Calculated properties

## Al(CH3)3 adsorbed on Al-terminated RuAl(100) precovered with 1.9 chd per nm², 1.61 nm² cell, chd: 1,3-cyclohexadiene
rev-vdW-DF2 results
Bader net charge Q_ads: -0.32 e
ΔWF on adsorption: -0.01 eV
upper end of the adsorbate's harmonic vibrational spectrum: 2995 1/cm

## XeF₂ adsorption on clean Ia-3 In₂O₃(111), adsorbed without dissociation, 0.56/nm²
r²SCAN+rVV10 results
remark: at best metastable, as a reacted form is lower in r2SCAN+rVV10
sum of the net atomic Bader charges over the adsorbate: -0.03 e
ΔE_vac on adsorption: -0.18 eV

## SiHCl₃ adsorbed on the mixed cobalt/silicon-terminated (100) face of CoSi already carrying 20.5 cobalt adatoms per square nanometer, slab cell with a surface area of 1.17 nm²
rev-vdW-DF2 results
remark: it may split as it lands
Bader net charge Q_ads: -0.03 e
ΔWF on adsorption: -0.56 eV
upper end of the adsorbate's harmonic vibrational spectrum: 2189 1/cm

## NiCp(NO) adsorbed on Al/Ni-terminated NiAl(110) precovered with 10.7 H per nm², slab cell with a surface area of 0.94 nm²
rev-vdW-DF2 results
remark: the layer rearranges into a higher form than its reference, and a lower one may exist
Bader net charge Q_ads: -1.66 e
ΔWF on adsorption: -0.29 eV
upper end of the adsorbate's harmonic vibrational spectrum: 3158 1/cm

## RuH₂(PF₃)₄ on O/Ru(0001) at an O precoverage of 7.5 atoms/nm², slab cell with a surface area of 1.59 nm²
rev-vdW-DF2 results
remark: an adsorbed state may be short-lived; it may split as it lands
Bader net charge Q_ads: -0.33 e
ΔWF on adsorption: -0.39 eV
upper end of the adsorbate's harmonic vibrational spectrum: 1305 1/cm

## SiH₃* on Si-terminated RhSi(011) (MnP prototype, b < a < c) at a preadsorbed Si coverage of 15.2 nm⁻², slab cell with a surface area of 1.58 nm²
rev-vdW-DF2 results
Bader net charge Q_ads: 0.09 e
ΔWF on adsorption: -0.02 eV
upper end of the adsorbate's harmonic vibrational spectrum: 2151 1/cm

## GaMe3 adsorbed on fluorinated anatase TiO2(001), with 4.7 terminal F per nm², adsorbed without dissociation, 0.78/nm²
r²SCAN+rVV10 results
remark: the real surface's reconstruction is left out
sum of the net atomic Bader charges over the adsorbate: 0.12 e
ΔE_vac on adsorption: -0.51 eV

## Ti(C₆H₆)₂ on CH₃-covered C54 TiSi₂(111) (Si-terminated, initially 7.7 CH₃/nm²), slab cell with a surface area of 1.82 nm²
rev-vdW-DF2 results
remark: the surface itself rearranges
Bader net charge Q_ads: 0.06 e
ΔWF on adsorption: -0.26 eV
upper end of the adsorbate's harmonic vibrational spectrum: 3126 1/cm

## SiHCl₂ adsorbed on a silicon-terminated NbSi₂(10-12) slab precovered with 16.3 fluorine atoms per nm², slab cell with a surface area of 1.53 nm²
rev-vdW-DF2 results
remark: the surface itself rearranges; the layer rearranges into a higher form than its reference, and a lower one may exist; an adsorbed state may be short-lived; the layer has a lower arrangement that the search missed; may include a further rebuilding of the surface
Bader net charge Q_ads: 0.19 e
ΔWF on adsorption: -0.11 eV
upper end of the adsorbate's harmonic vibrational spectrum: 2203 1/cm

## CH₃(ads) on (Al,Sc)-terminated Al₃Sc(111) with Cl preadsorbed at 8.6 nm⁻², slab cell with a surface area of 1.16 nm²
rev-vdW-DF2 results
Bader net charge Q_ads: -0.68 e
ΔWF on adsorption: -0.13 eV
upper end of the adsorbate's harmonic vibrational spectrum: 3047 1/cm

## CCHCHCHC on O/Ir(111) at an O precoverage of 5.8 atoms/nm², slab cell with a surface area of 1.03 nm²
rev-vdW-DF2 results
remark: the layer rearranges into a higher form than its reference, and a lower one may exist
Bader net charge Q_ads: -0.44 e
ΔWF on adsorption: -0.91 eV
upper end of the adsorbate's harmonic vibrational spectrum: 3081 1/cm

## MoCp(CO)2(NO) adsorbed on Mo(110) precovered with 4.6 NH per nm², slab cell with a surface area of 1.75 nm²
rev-vdW-DF2 results
remark: an adsorbed state may be short-lived
Bader net charge Q_ads: -2.98 e
ΔWF on adsorption: -0.18 eV
upper end of the adsorbate's harmonic vibrational spectrum: 3163 1/cm